GeSb2Se4, isolated sheet, +1% in-plane uniaxial strain perpendicular to the shortest lattice vector by RPBE (remark: doubtful: the gap is so narrow that the bands may be crossed or inverted) -> calculated VBM–CBM gap 0.07 eV
SrTiO2Se (space group Pmm2), at 7.5 GPa by GGA-PBEsol -> calculated VBM–CBM gap 1.07 eV
Sr2BiTaO6 (space group I4/m) by HSE06@PBE -> calculated VBM–CBM gap 3.90 eV
CaLa4HgSe8 (space group I-4, #82) by HSE -> calculated VBM–CBM gap 1.18 eV
zincite (zinc oxide) by r2SCAN+D3(BJ) -> calculated VBM–CBM gap 1.26 eV [experimental value: band gap 3.37 eV (300 K)]
TaNbC2 (space group R-3m, #166) by DFT-LDA -> calculated VBM–CBM gap 0.00 eV
Si2N2O (space group Cmc21), +2.4% uniaxial strain along [100], other dimensions held by DFT-LDA -> calculated VBM–CBM gap 4.67 eV
SiCO4 (space group Cc, #9) by PBE0@PBE -> calculated VBM–CBM gap 9.61 eV